First-principles data

hybrid DFT (HSE06) gives SrTi2O5 (space group Pmmn) a calculated lowest direct bandgap of 4.94 eV, a crystallographic density D_x of 3.92 g cm⁻³ and a decomposition energy ΔE_d (compound minus competing phases) of -7 meV atom⁻¹.